According to r2SCAN+rVV10, the etch step (*C)2(*CF)CF + H(g) → (*C)2CHF + *CF• (H• breaking the C-C dimer bond) on F-terminated diamond(100)-(2×1) with one F per dimer atom (surface unit cell of 1.01 nm²) has a bond distance of the new C–H bond in the final state of 1.06 Å.